Within r2SCAN, amorphous Si78Al22 oxide (remark: a learned potential made the glass) is found to have a low-frequency dielectric constant of 4.40.
amorphous 81ZnO·14.3Ga2O3·4.8In2O3 was studied in r2SCAN (remark: a learned potential made the glass), where its low-frequency dielectric constant equals 12.5.